DFT results

Within r²SCAN+rVV10, Sr3CaN2 (C2/m) is found to have a Bader partial charge averaged over Sr sites of 1.00 e, a Bader partial charge averaged over Ca sites of 1.07 e and a Bader partial charge averaged over N sites of -2.03 e. Within r²SCAN, CaMgZn (P-62m, hexagonal) is found to have a Bader partial charge averaged over Ca sites of 1.31 e, a Bader partial charge averaged over Mg sites of 1.01 e and a Bader partial charge averaged over Zn sites of -2.32 e. Na2CeCuCl8 (P-1, triclinic) was studied in r²SCAN+U+rVV10, where its Bader partial charge averaged over Na sites equals 0.89 e, its Bader partial charge averaged over Ce sites equals 2.22 e, its Bader partial charge averaged over Cu sites equals 1.04 e and its Bader partial charge averaged over Cl sites equals -0.63 e. K2In2As3 (P2_1/c, monoclinic) was studied in r²SCAN+rVV10, where its Bader partial charge averaged over K sites equals 0.78 e, its Bader partial charge averaged over In sites equals 0.71 e and its Bader partial charge averaged over As sites equals -0.99 e. Within r²SCAN+U, Sr2Fe(CO3)F5 (P2_1/c, monoclinic) is found to have a Bader partial charge averaged over Sr sites of 1.74 e, a Bader partial charge averaged over Fe sites of 2.10 e, a Bader partial charge averaged over C sites of 2.37 e, a Bader partial charge averaged over O sites of -1.31 e and a Bader partial charge averaged over F sites of -0.80 e. Y3MgAlS7 (P6_3, hexagonal) was studied in r²SCAN, where its Bader partial charge averaged over Y sites equals 2.07 e, its Bader partial charge averaged over Mg sites equals 1.69 e, its Bader partial charge averaged over Al sites equals 2.36 e and its Bader partial charge averaged over S sites equals -1.46 e. Within r²SCAN+rVV10, HgAsP (P-1, triclinic) is found to have a Bader partial charge averaged over Hg sites of 0.05 e, a Bader partial charge averaged over As sites of 0.12 e and a Bader partial charge averaged over P sites of -0.16 e. SrSc2Te4 (Pnma, orthorhombic) was studied in r²SCAN+rVV10, where its Bader partial charge averaged over Sr sites equals 1.49 e, its Bader partial charge averaged over Sc sites equals 1.70 e and its Bader partial charge averaged over Te sites equals -1.22 e.